Simulation summary

We ran r2SCAN on a Ti–Li defect pair (Ti_Hf–Li_i) in monoclinic hafnium dioxide (charge-state-specific ground-state geometry) (remark: not checked against measurements) and found that its charge-state transition level (+/0) referenced to the VBM is 2.92 eV, its dε(+1/0)/dP, referenced to the VBM is 14 meV/GPa and its pressure coefficient of the (+1/0) transition level relative to the conduction band, as depth below the CBM is -8 meV/GPa. We ran HSE06 on Al-site Ir (Ir_Al) in 2H-aluminum nitride (total magnetization (μB): 2 for q = -2, 1 for q = -3, metastable minimum for q = -3) (remark: such values missed their lab check) and found that its free-to-bound emission linewidth at 0 K (hole capture in charge state -3) is 0.44 eV. We ran HISS on Ga on Al's site next to a vacancy of O in alpha-Al2O3 (space group R-3c) (net spin 0 μB at charge 0 and 1 μB at charge -1) (remark: such values missed their lab check) and found that its ΔE_rel at q = 0, initial geometry q = -1 is 1.77 eV, its S (q = 0, from the q = -1 geometry) is 41, its effective vibrational energy ħΩ of the charge 0 state along the 0/-1 configuration coordinate is 37 meV, its ΔE_rel at q = -1, initial geometry q = 0 is 1.64 eV, its S (q = -1, from the q = 0 geometry) is 39 and its effective vibrational energy ħΩ of the charge -1 state along the 0/-1 configuration coordinate is 35 meV. We ran ωB97M-V//r²SCAN+rVV10 on the reaction SnBr* + F* + HBr(g) → SnBr2* + HF(g) at a top Sn atom (originally bonded to 6 F) on SnF4(001) surface (in-plane supercell area: 1.65 nm2) (remark: not checked against measurements; a state may be metastable) and found that its energy of reaction for ligand uptake is 0.65 eV.